Calculated properties

Crystal, Symmetry, System, Theory, Remark, Defect formation energy [eV]
Sr2MgIr4Ge3, "P-4m2, tetragonal", "neutral V_{Ir} defect (site 1 of 3), 30-atom cell, from the pure elements", GGA-PBEsol, -, 1.6
Mg2ScSbO6, "R3, rhombohedral", "neutral Sc_{i} defect, 40-atom cell, from the pure elements", SCAN, doubtful: it includes the strain energy of another functional's geometry, 0.9
Ga3PSb2, "R3, rhombohedral", "neutral Ga_{Sb} defect (site 2 of 2), 24-atom cell, from the pure elements", SevenNet-0 (machine-learned potential), -, 0.7
BaAlP2O8, "P-3m1, trigonal", "neutral H_{i} defect, 36-atom cell, from the pure elements", mBEEF, doubtful: it includes the strain energy of another functional's geometry, -1.5
TiNbPdZn, P4mm, "neutral Zn-on-Nb antisite, 32-atom cell, from the pure elements", HSE06 hybrid DFT, doubtful: it includes the strain energy of another functional's geometry, 0.0
NaGaGeO4, I-4, "neutral Ge vacancy, 35-atom cell, from the pure elements", r2SCAN meta-GGA, -, 11.6
Bi3Te2Se, P-3m1, "neutral Te-on-Se antisite, 36-atom cell, from the pure elements", optB88-vdW, doubtful: it includes the strain energy of another functional's geometry, 0.6
vanadium(III) chloride, "P-31m, trigonal", "neutral Cu_{i} defect, 24-atom cell, V-rich", r2SCAN+D3(BJ), -, 0.3
Mo7RuN8, P3m1, "neutral Mo vacancy (site 1 of 3), 32-atom cell, from the pure elements", PET-OMat-S (machine-learned potential), -, 1.0
SiSn, Fmmm, "neutral H interstitial, 32-atom cell, Sn-rich", r2SCAN+D3(BJ)+SOC, doubtful: it includes the strain energy of another functional's geometry, 0.6
WPt6Ag, "P4/mmm, tetragonal", "neutral V_{W} defect, 32-atom cell, from the pure elements", optB88-vdW, doubtful: it includes the strain energy of another functional's geometry, 1.5
Ba3Sc2TaO9, "P-3m1, trigonal", "neutral Ta_{i} defect, 30-atom cell, from the pure elements", PET-MAD-S 1.6 (machine-learned potential), -, 1.5
ZrFe, "Pm-3m, cubic", "neutral H_{i} defect, 32-atom cell, Zr-rich", r2SCAN meta-GGA, "doubtful: the cells may be in different spin or electronic states, so their differences needn't come from the stated change", -1.2
Mg2ZrRh, "P4mm, tetragonal", "neutral V_{Mg} defect (13-fold site), 32-atom cell, from the pure elements", r2SCAN meta-GGA, -, 1.8
Ag4SnBi, F-43m, "neutral H interstitial, 24-atom cell, from the pure elements", PET-MAD-S 1.6 (machine-learned potential), -, 0.4
CaNi3Si2, "P6/mmm, hexagonal", "neutral Ni_{Si} defect, 36-atom cell, from the pure elements", MACE-MPA-0 (machine-learned potential), -, 1.1
GaAl7As4Sb4, "R3m, rhombohedral", "neutral Ga_{Sb} defect (site 1 of 4), 48-atom cell, from the pure elements", r2SCAN meta-GGA, doubtful: it includes the strain energy of another functional's geometry, 1.9
Ag2SnSiTe4, Fmm2, "neutral Sn interstitial, 32-atom cell, from the pure elements", HSE06 hybrid DFT, doubtful: it includes the strain energy of another functional's geometry, 1.3
Sr2Pd4Zn3Al, P-4m2, "neutral Zn vacancy (5-fold site), 30-atom cell, from the pure elements", GGA-PBEsol, -, 1.3
Mg6Ag2Ga, "P-3m1, trigonal", "neutral V_{Ag} defect, 36-atom cell, from the pure elements", DFT-LDA, doubtful: it includes the strain energy of another functional's geometry, 0.9
lead palladium oxide, "Imma, orthorhombic", "neutral V_{Pd} defect, 32-atom cell, from the pure elements", r2SCAN+rVV10, -, 2.1
Ti2W4CN5, P3m1, "neutral N vacancy (site 1 of 5), 48-atom cell, from the pure elements", HSE06 hybrid DFT, doubtful: it includes the strain energy of another functional's geometry, -0.3
Rb2TcF6, P-3m1, "neutral F interstitial, 27-atom cell, from the pure elements", N12, doubtful: it includes the strain energy of another functional's geometry, -1.9
Pb3SnS2Se2, Cmmm, "neutral Pb vacancy (next to 2 S and 4 Se), 32-atom cell, from the pure elements", AM05, -, 1.4
LaY5Al4, "P4/mmm, tetragonal", "neutral V_{Al} defect (site 1 of 2), 40-atom cell, from the pure elements", PET-OMat-S (machine-learned potential), -, 1.4
Ni2HfGe2, "P4/nmm, tetragonal", "neutral V_{Ni} defect (4-fold site), 40-atom cell, from the pure elements", GGA-PBEsol, -, 1.1
Ru4Rh3, P63/m, "neutral Rh vacancy, 28-atom cell, Ru-rich", MS-PBEl, doubtful: it includes the strain energy of another functional's geometry, 2.3
Nb4VC2N3, Amm2, "neutral V vacancy, 50-atom cell, from the pure elements", r2SCAN+SOC, doubtful: it includes the strain energy of another functional's geometry, 4.6
Pd2AuTe6, P-31m, "neutral Te vacancy, 27-atom cell, from the pure elements", GGA-PBEsol, -, 1.4
silver copper sulfide, "Cmcm, orthorhombic", "neutral V_{Ag} defect, 24-atom cell, from the pure elements", r2SCAN meta-GGA, -, -0.1
Ca3InNSb2, Immm, "neutral Sb-on-In antisite, 35-atom cell, from the pure elements", DFT-LDA, doubtful: it includes the strain energy of another functional's geometry, 0.3
TiPt4S4Se6, "P3m1, trigonal", "neutral Ti_{i} defect, 45-atom cell, from the pure elements", rev-vdW-DF2, -, -1.7